Compound	Space group	Case	Functional	Formation energy without structural relaxation [eV]	net magnetic moment change Δμ [Bohr magnetons]
B₃Ru₂	P6₃/mmc	neutral vacancy on the boron sublattice (VB), Wyckoff 2c, x = 1/3, y = 2/3, z = 0.25, B-rich growth	DFT-r2SCAN	0.83	0.0
Fe₆Ga₅	C2/m	neutral vacancy on the iron sublattice (VFe), in the iron-rich limit, 4e position at fractional coordinates 0.25, 0.25, 0	DFT-r2SCAN	1.14	-2.4
scheelite-type F₄SrZn	-	neutral vacancy on the zinc sublattice (VZn), zinc-rich environment	DFT-r2SCAN	10.27	2
β′-MoO₃	P2₁/c	neutral vacancy on the molybdenum sublattice (VMo), in the molybdenum-rich limit, 4e position at fractional coordinates 0.46, 0.53, 0.71	DFT-r2SCAN	17.60	2